First-principles data

formula & space group & case & method & remark & result \\
\hline
alpha-quartz SiO2 & P3221 & Bi on Si's site & DD-RSH-CAM & - & (0/+) thermodynamic transition level above the valence band edge 4.01 eV; (0/+) thermodynamic transition level below the conduction band edge 6.94 eV; (-/0) thermodynamic transition level above the valence band edge 5.47 eV; (-/0) thermodynamic transition level below the conduction band edge 5.47 eV \\
rock-salt aluminum nitride & - & $\mathrm{N_{Al}}$ & r2SCAN with HSE06 band edges & - & (3-/2-) thermodynamic transition level above the valence band edge 3.02 eV; (3-/2-) thermodynamic transition level below the conduction band edge 3.04 eV; (4-/3-) thermodynamic transition level above the valence band edge 4.26 eV; (4-/3-) thermodynamic transition level below the conduction band edge 1.80 eV \\
Sb$_{16}$Se$_{21}$S$_{3}$ & P$\bar{1}$, #2 & $\mathrm{Vac_{S}}$, on the 2i (0.12, 0.81, 0.3) site & HSE06 & further charges may be stable & (0/2+) thermodynamic transition level above the valence band edge 0.86 eV; (0/2+) thermodynamic transition level below the conduction band edge 0.62 eV \\
Sc$_{2}$CF$_{2}$ & P$\bar{3}$m1, #164 & $\mathrm{B_{C}}$ & DD-RSH-CAM & - & (0/+) thermodynamic transition level above the valence band edge 0.89 eV; (0/+) thermodynamic transition level below the conduction band edge 1.31 eV; (-/0) thermodynamic transition level above the valence band edge 1.43 eV; (-/0) thermodynamic transition level below the conduction band edge 0.77 eV \\
Sb$_{2}$AsS$_{2}$ & C2/m, #12 & $\mathrm{Cl_{S}}$, on the 4i (0.2, 0, 0.74) site & r2SCAN+rVV10 with HSE06 band edges & further charges may be stable & (0/+) thermodynamic transition level above the valence band edge 0.64 eV; (0/+) thermodynamic transition level below the conduction band edge 0.00 eV \\
Mg2AsN3 & Cmc21 & interstitial As & r2SCAN with HSE06 band edges & further charges may be stable & (+/3+) thermodynamic transition level above the valence band edge 1.70 eV; (+/3+) thermodynamic transition level below the conduction band edge 2.40 eV; (-/+) thermodynamic transition level above the valence band edge 2.57 eV; (-/+) thermodynamic transition level below the conduction band edge 1.53 eV \\
high-temperature clinoenstatite (magnesium metasilicate) & C2/c, #15 & $\mathrm{Cl_{O}}$, 8f (0.12, 0.25, 0.16) & HSE06 & - & (-/+) thermodynamic transition level above the valence band edge 5.32 eV; (-/+) thermodynamic transition level below the conduction band edge 1.26 eV \\
Tb$_{2}$SiCl$_{2}$ & P$\bar{3}$m1, #164 & $\mathrm{Cl_{i}}$ & HSE06 & 4f levels left out & (-/0) thermodynamic transition level above the valence band edge 0.03 eV; (-/0) thermodynamic transition level below the conduction band edge 0.16 eV \\